Simulation summary

[PBEsol on HSE06 geometries] ZnO (zinc oxide), nearest-neighbor In_Zn–Cu_Zn pair, charge +1, spin 1/2, about C1 symmetry, nucleus: Zn with 4 O at 1.94 to 2.00 Å, 3.34 Å from the atom with the most spin (remark: the isotropic part lacks core polarization): isotropic hyperfine coupling constant of ⁶⁷Zn = -3.29 MHz, ⁶⁷Zn anisotropic hyperfine constant b (A∥ = a + 2b) = 0.37 MHz